[SCAN] zinc blende AlAs in F-43m, +1.2% uniaxial deformation along [001]: average electron effective mass = 0.32 mₑ [observed: unstrained AlAs (F-43m): electron mass = 0.34 m_e (300 K, density-of-states, per valley)]
[PBE+D3(BJ)] Sn2CdZnO6 in R3: average electron effective mass = 0.16 mₑ
[r2SCAN+D3(BJ)-ATM] Ga2GeSiO7 in Cm: average electron effective mass = 0.35 mₑ
[AM05] matlockite-type BaFCl: average electron effective mass = 0.55 mₑ